compound  case  theory  remark  result
InGaZnO₄ in the amorphous phase  O atom (neighbours Ga at 1.97 Å (which has 4 O), Ga at 1.99 Å (4 O), Ga at 2.02 Å (4 O), Zn at 2.20 Å (5 O); 2.43 Å from the defect) at an O vacancy (charge +2; the missing O was bonded to 1 Ga and 2 Zn; nearest metals Zn at 1.9 Å, Ga at 2.1 Å, Zn at 2.6 Å, Zn at 2.8 Å and Zn at 3.3 Å), broadening of 1 eV, energy axis shifted so the ZnO peak matches experiment  r2SCAN with a full core hole  such values missed their lab check; a learned potential made the glass  rising-edge energy at 0.25 Mb in the O K-edge absorption spectrum 532.47 eV; spectral centroid Ec of the oxygen K-edge absorption in the range 528 to 548 eV 538.59 eV; X-ray absorption peak energy Ep (O K edge, 1st of 3 peaks) 533.8 eV; O K-edge absorption peak energy (2nd of 3 peaks) 539.4 eV; O K-edge absorption peak energy (3rd of 3 peaks) 543.5 eV
a-InGaZnO (In:Ga:Zn = 5:1:3)  random O atom, without defects  r2SCAN with half a core hole  such values missed their lab check; a learned potential made the glass  O K-edge XAS onset energy averaged over 32 sites (at a cross section of 0.25 Mb, broadened by 1 eV, aligned to the experimental ZnO peak) 531.63 eV; O K-edge XANES onset energy (minimum across 32 sites, 0.25 Mb cross-section criterion, 1 eV broadening, energy scale aligned with the measured ZnO peak) 530.79 eV; O K-edge XANES onset energy (maximum across 32 sites, 0.25 Mb cross-section criterion, 1 eV broadening, energy scale aligned with the measured ZnO peak) 533.13 eV; 1σ spread in the O K-edge onset energy across 32 sites 0.50 eV; mean O K-edge absorption threshold energy over the 3 sites coordinated to 2 In and 1 Ga (defined at 0.25 Mb, 1 eV broadening, energy axis calibrated on the measured ZnO peak) 531.92 eV; ⟨E_onset⟩ of the O K edge (mean of 3 sites coordinated to 2 In + 1 Ga + 1 Zn, σ_abs = 0.25 Mb, broadening 1 eV, aligned to exp. ZnO peak) 532.17 eV
indium zinc oxide (amorphous, 1 In per 3 Zn)  O atom (neighbours Zn at 1.93 Å (which has 4 O), Zn at 1.98 Å (4 O), Zn at 2.00 Å (5 O), Zn at 2.18 Å (5 O)), no defects, quench #2, broadening = 1 eV, energy calibrated to expt. ZnO peak  r2SCAN with half a core hole  such values missed their lab check; a learned potential made the glass  rising-edge energy at 0.25 Mb in the O K-edge absorption spectrum 531.65 eV; spectral centroid Ec of the oxygen K-edge absorption in the range 528 to 548 eV 538.60 eV; X-ray absorption peak energy Ep (O K edge, 1st of 2 peaks) 534.8 eV; O K-edge absorption peak energy (2nd of 2 peaks) 537.2 eV
indium gallium oxide (amorphous, 1 In per 1 Ga)  O atom (neighbours Ga at 1.82 Å (which has 4 O), In at 2.04 Å (4 O), In at 2.16 Å (5 O)), defect-free quenched model 2 in its rearranged, lower-energy state, convolved with a 1 eV broadening function, energy axis calibrated on the observed ZnO peak  r2SCAN with half a core hole  such values missed their lab check; a learned potential made the glass  rising-edge energy at 0.25 Mb in the O K-edge absorption spectrum 532.10 eV; spectral centroid Ec of the oxygen K-edge absorption in the range 528 to 548 eV 538.66 eV; X-ray absorption peak energy Ep (O K edge, 1st of 3 peaks) 537.2 eV; O K-edge absorption peak energy (2nd of 3 peaks) 539.1 eV; O K-edge absorption peak energy (3rd of 3 peaks) 542.5 eV